DFT results

r2SCAN meta-GGA predicts that GePt2Se2Sn (space group #4) (biaxially strained by -1.5% in the (001) plane) has a theoretical smallest direct gap of 1.000 eV. HSEsol predicts that Mg3S5SeZn3 (space group #1) has a theoretical smallest direct gap of 3.605 eV. DD-RSH-CAM gives Li2WS4 (space group I-42m) a theoretical smallest direct gap of 3.735 eV. HSE06 hybrid DFT predicts that lead(II) molybdate (space group #88) (P = 16 GPa) has a theoretical smallest direct gap of 3.094 eV and a hole mass (harmonic mean over directions) of 0.952 m_e.